Computed values

According to r2SCAN, diffusion of the pair of substitutional Zn and a vacancy on Ru sites along the Σ5 (310)[001] symmetric tilt grain boundary in CsCl-type RuAl (remark: not checked against measurements; a path might leave an antisite behind) has a migration barrier (along [1-30]) of 4.43 eV, a migration barrier in the easiest direction minus the bulk's of -0.52 eV and a migration barrier in the easiest direction minus the bulk's, plus the segregation energy of -1.89 eV.